DFT results

According to r²SCAN, Nb<sub>3</sub>HfC<sub>4</sub> in C2/m, monoclinic has a K<sub>0</sub> of 295 GPa.